When a Ga atom (with a share of the trapped electrons; neighbours O at 1.93, 1.93, 2.01 and 2.05 Å; nearest metal In at 2.86 Å; 1.86 Å from the defect) at an O vacancy (charge 0; the missing O was bonded to 1 In and 2 Ga; nearest metals In at 1.5 Å, Ga at 1.9 Å, In at 3.2 Å, Ga at 3.2 Å and Ga at 3.4 Å) in amorphous indium-gallium oxide (2:1 In:Ga) is calculated with r2SCAN ΔSCF (remark: not checked against measurements; a learned potential made the glass; includes a lasting rearrangement of the glass), the Ga 2p core-level shift (CLS) from the mean Ga binding energy in the pristine film is -0.43 eV. When inward diffusion of O at the Si/Ti-terminated Ti5Si3(0001) surface (the most weakly bound atom of an adsorbed layer of 10.4 O atoms/nm² (5 per cell), with the others left on the surface, from its most stable site up to 2.15 Å deep to that 2.15 to 4.3 Å deep) is calculated with BEEF-vdW on rescaled rev-vdW-DF2 geometries (remark: not checked against measurements), the overall energy barrier without zero-point correction is 2.25 eV. We ran r2SCAN with semicore states on an O atom (bonded to 1 In and 2 Ga at 1.89 to 2.12 Å) in amorphous indium-gallium oxide (1:1 In:Ga) (sample 7, generated by quenching, no defect introduced) (remark: such values missed their lab check; a learned potential made the glass) and found that its electric quadrupole coupling constant C_Q of the O-17 nucleus is 4.76 MHz. When the reaction Al(CH3CH(CH2)CH3)2(dmap)* → Al(CH3CH(CH2)CH3)2* + dmap* on Al-terminated NiAl(100) (dmap: 1-dimethylamino-2-propoxide) is calculated with rev-vdW-DF2 (remark: this method missed its lab check), the activation barrier relative to the adsorbed reactant is 0.74 eV and the energy of the activated complex relative to the reactant in the gas phase is -1.87 eV. When tetragonal (P42/nmc) Hf₀.₅Zr₀.₅O₂:Sc,Cl with Sc at a cation-site fraction of 6.25% and Cl at an anion-site fraction of 3.12% (no applied stress, one SQS realization with cell contents Hf₁₅Zr₁₅Sc₂O₆₂Cl₂) is calculated with HSE06 (remark: the same calculation in r2SCAN+rVV10 missed its lab check; the tetragonal cell is distorted, and is tetragonal only on average), the average clamped static dielectric constant is 30.6, the smallest principal value of ε_r^S (static) is 19.6, the median principal value of the static relative permittivity tensor, constant strain is 34.6 and the largest principal static ε_r at constant strain is 37.7. When the reaction H* + H* → H2(g) (recombinative desorption) at two bonded surface atoms (In-H and As-H) on otherwise uncovered (110) surface of GaAs (1.35 nm² surface cell) is calculated with transition-state theory on RPBE//r2SCAN+rVV10 (remark: r2SCAN+rVV10 missed its lab check on barriers; a higher saddle may lie on the way), the log10(k/s⁻¹) at 400 °C is 3.6, the log10(k/s⁻¹) at 550 °C is 5.3 and the log10(k/s⁻¹) at 700 °C is 6.6. We ran HSE06 ΔSCF on r2SCAN geometries on a Ga atom (neighbours O at 1.85, 1.86, 1.90 and 2.21 Å; H at 1.67 Å; nearest metal Ga at 2.94 Å; 1.67 Å from the defect) at an O vacancy holding two H (charge 0; as two H on metals; the missing O was bonded to 3 Ga; nearest metals Ga at 1.9 Å, Ga at 1.9 Å, Ga at 2.1 Å, Ga at 3.1 Å and Ga at 3.6 Å) in amorphous indium-gallium oxide (1:5 In:Ga) (remark: not checked against measurements; a learned potential made the glass) and found that its Ga 2p core-level shift (CLS) from the mean Ga binding energy in the pristine film is -0.19 eV. When a short-circuited TiN(111)/Al₀.₆₇Sc₀.₃₃N(0001)/TiN(111) capacitor with a wurtzite film and Ti-terminated electrodes (8 cation planes thick, ordered alloy with zigzag chains of the rarer cation, rock-salt TiN strained to fit the film, single domain, with 1/3 F added for each outermost cation at its top interface) is calculated with PBEsol on r2SCAN+rVV10 geometries (remark: not checked against measurements; the electrode is strained by up to 5.6%; an interface reacted; a band edge is near the Fermi level in r2SCAN+rVV10, so carriers may spill into the film; such voltages were far off in lab checks, mostly with the wrong sign), the built-in voltage (Φ_Bn,top − Φ_Bn,bottom)/q at D = 0 is -0.39 V. We ran rev-vdW-DF2 on the band of the symmetric Mo-B stretch of B bonded to four Mo (one mode per cell) at the reacting site after the step BH3 → BH2* + H* on bare Mo(110) surface (cell area 1.1 nm²) (remark: the product may have lower forms) and found that its mean bond distance of the stretching bonds is 2.353 Å. We ran TASK on N on O's site near the interface of amorphous HfO2 on amorphous InGa3Zn2O8 (1.1 Å into the amorphous HfO2 from interface 1, at a site bonded to 3 Hf) (remark: one site in one model; includes a wider rearrangement of the stack; not converged with the cell's size; the same calculation in HSE06 missed its lab check) and found that its ε(+5/+4) − E_VBM, a-InGa₃Zn₂O₈ is 1.43 eV and its ε(+4/-1) − E_VBM, a-InGa₃Zn₂O₈ is 1.57 eV. When a shorted metal-ferroelectric-metal structure of Pca2_1 Hf₀.₅Zr₀.₅O₂(001) with Mo(110) as top and bottom electrodes (thickness 8 cation planes, ordered alloy, bcc Mo electrodes strained onto the film, abrupt single-domain, P with respect to cubic fluorite, top interface with its first electrode layer replaced by Pt, P directed toward the top) is calculated with TASK on r2SCAN+rVV10 geometries (remark: not checked against measurements; an electrode reconstructed), the internal electric field along the film normal (positive along the polarization) is 8.5 MV/cm. When a vacancy of W next to interstitial H in 2H-WS2 in P63/mmc (2H polytype, at the measured lattice, charge -1, Cs symmetry, local vibrational mode: the highest of 3, mainly a stretch of S-H) is calculated with RPBE (remark: the ground state's spin is unsure), the harmonic wavenumber is 2495 cm-1. We ran r2SCAN ΔSCF on r2SCAN+rVV10 geometries on a Cl atom (bonded to Al of the surface) of the adsorbed product of the step BCl3 → BCl2* + Cl* on pristine Al(111) (surface concentration Γ = 0.91 nm⁻²) (remark: its lab check passed, but had no case like this; the product may have lower forms) and found that its binding energy of the Cl 2p3/2 photoemission line (zero at the Fermi level, calibrated using one measured line) is 198.06 eV. When an O atom (in C4H13N2OSn; bonded to H and Sn; donating an H bond to O) of the adsorbed product of the step O-Sn(NMe2)3* + H2O → O-Sn(NMe2)2(OH)* + HNMe2 (earlier: Sn(NMe2)4 binds at O-H and loses NMe2 as HNMe2) on amorphous InGaZnO4 with 6.9 OH per nm² (coverage 0.86 per nm²) is calculated with r2SCAN ΔSCF on r2SCAN+rVV10 geometries (remark: not checked against measurements; one small patch, and a learned potential made the glass; the surface is metastable, as it has a lower form; the product may have lower forms), the oxygen 1s core-electron binding energy shift (ΔCEBE) from O bonded to 2 H in gaseous H₂O is -4.57 eV, the initial-state contribution to the O 1s core-level shift relative to O bonded to 2 H in gas-phase H₂O is -1.27 eV and the final-state contribution to the O 1s core-level shift relative to O bonded to 2 H in gas-phase H₂O is -3.30 eV. We ran HSE06 ΔSCF on r2SCAN+rVV10 geometries on a Cl atom (bonded to 2 La of the surface) of reacted Si2Cl6 (split into Cl4Si2 (on La and O) and 2 × Cl (on La)) on pristine hexagonal La₂O₃(0001) (surface concentration Γ = 0.83 nm⁻²) (remark: not checked against measurements; other products may be lower; a little less sure, as it converged slowly) and found that its Cl 2p3/2 BE shift (reference: Cl attached to Si in Si₂Cl₆ vapor) is -4.28 eV. We ran HSE06 on H interstitial close to the Si(001)/HfO₂ interface (0.6 Å into the amorphous HfO2 from interface 2, the lower (001) face of Si against HfO2, bonded to 1 O at charge +1, bonded to 1 Si at charge -1, Fermi level at the VBM of Si, against H2 molecules) (remark: one site in one model; not checked against measurements) and found that its formation energy of the defect with charge q = +1 is -0.50 eV, its formation energy of the defect with charge q = 0 is 1.20 eV and its formation energy of the defect with charge q = -1 is 1.11 eV. We ran PBEsol ΔSCF on r2SCAN+rVV10 geometries on a surface Al atom (bonded to 3 N, and to C of the adsorbate; 1.9 Å below the adsorbate-free surface's top heavy atom) beside intact adsorbed SiMe3(NMe2) on F-covered AlN(0001) (3 F per 4 topmost Al) (surface concentration Γ = 1.00 nm⁻²) (remark: its lab check passed, but had no case like this; the slab has an unscreened polarization field; the slab's own field lowers the top's lines by roughly 0.55 eV against the substrate's; a bond of the surface opens) and found that its Al 2p3/2 BE shift from the substrate signal is 0.28 eV. We ran r2SCAN+rVV10 on a loss peak (mostly the antisymmetric deformation of CH3 bonded to Si) in the infrared difference spectrum (after less before, reacting groups only, field normal to the surface, 20 cm-1 line width) of the step O-SiMe3* + WF6 → O-WF5* + SiMe3F (earlier: SiMe3(NMe2) binds at O-H and loses NMe2 as HNMe2) on α-cristobalite SiO2(101) with 4.9 single silanols per nm² (1.6 nm² cell) (remark: not checked against measurements; the product may have lower forms) and found that its lost infrared intensity, normalised to one cell and quoted for a single line of matching height is 7.5 km/mol. We ran PBEsol ΔSCF on r2SCAN+rVV10 geometries on an N atom (in C11H24HfN3; bonded to H, 2 C and Hf; donating an H bond to O) of reacted HfCp(NMe2)3 (turned into C11H24HfN3 (with H from the slab, on O)) on Ge(100)-(2×1), with one OH and one H on each dimer, and every OH on the same side of the row (coverage 0.78 per nm²) (remark: not checked against measurements; other products may be lower) and found that its nitrogen 1s core-electron binding-energy shift relative to N bonded to 2 C and Hf in gaseous HfCp(NMe2)3, averaged over 3 such atoms is 1.22 eV. We ran HSE06 on gold replacing boron in cubic BAs in F4̄3m (remark: a charge may not be stable) and found that its lowest thermodynamically stable charge state is -2 e. We ran G0W0@ωB97X-D3(BJ)//ωB97X-D3(BJ) on gaseous MoCl4I (name: tetrachloroiodomolybdenum) (remark: not checked against measurements) and found that its binding energy of occupied level 13 counted down from the HOMO, degenerate levels counted once is 14.2 eV, its binding energy of occupied level 14 counted down from the HOMO, degenerate levels counted once is 14.2 eV, its binding energy of occupied level 15 counted down from the HOMO, degenerate levels counted once is 14.7 eV, its binding energy of occupied level 16 counted down from the HOMO, degenerate levels counted once is 21.7 eV, its binding energy of occupied level 17 counted down from the HOMO, degenerate levels counted once is 24.6 eV and its binding energy of occupied level 18 counted down from the HOMO, degenerate levels counted once is 25.6 eV. We ran RPBE//r2SCAN+rVV10 on the etch step (*Si)(*SiH)2SiF + HF(g) + H2O(g) → (*Si)(*SiH)SiF2 + *SiH2 + H2O(g) (HF breaking the Si-Si chain bond, with H2O as the proton's relay) on Si(110) surface with each topmost Si atom bonded to one H atom (1.25 nm² surface cell) (remark: r2SCAN+rVV10 missed its lab check on barriers; a lower path may exist) and found that its E_act (adsorbed reactants → TS) is 2.16 eV, its ΔE‡ measured from the separated reactants is 1.78 eV and its E_a,rev (from adsorbed products) is 1.57 eV. When interstitial nitrogen in ordered Ga₀.₇₅Al₀.₂₅P in P4̄3m (ordered alloy) is calculated with G0W0@r2SCAN + r2SCAN relaxation energies (remark: a lower state may be missing; not converged with the cell's size; not checked against measurements), the (+/0) CTL above the VBM is 0.48 eV and the (0/-) CTL above the VBM is 1.36 eV. We ran HSE06 (relaxed in HSE06) on the N dopant at the O site of amorphous In-Zn-O with cation ratio In:Zn = 1:2 (O site with Zn–O bonds of 2.00 and 2.09 Å and In–O bonds of 2.08 and 2.09 Å before substitution) (remark: a learned potential made the glass; not checked against measurements, and a related check on crystals missed; one site in one model; may include the glass's own relaxation; includes a lasting rearrangement of the glass; a lower form of another sort isn't counted) and found that its U_eff is -0.95 eV.